Calculated properties

[r²SCAN+rVV10] monoclinic As2Se3 (space group P21/c), Na on As's site, on the 4e site with 3 Se neighbours at a mean 2.42 Å: minimum Na–Se interatomic distance in charge state +2 = 2.86 Å, off-centre displacement of the Na atom at charge +2 = 1.49 Å, minimum Na–Se interatomic distance in charge state +1 = 2.92 Å, off-centre displacement of the Na atom at charge +1 = 1.32 Å, minimum Na–Se interatomic distance in charge state 0 = 2.99 Å, off-centre displacement of the Na atom at charge 0 = 1.21 Å